DFT results

When the reaction cyclo[C(CHCH)CCHCHCHCH]* + O* → cyclo[C(CCH)CCHCHCHCH]* + OH* on Ru(10-15) is calculated with RPBE//rev-vdW-DF2, the activation barrier from the separately adsorbed reactants is 1.48 eV.
We ran optB88-vdW//rev-vdW-DF2 on the H2O + I → HI + OH reaction with all species adsorbed on Mo(321) (remark: the same calculation in rev-vdW-DF2 missed its lab check) and found that its activation barrier from the separately adsorbed reactants is 0.87 eV.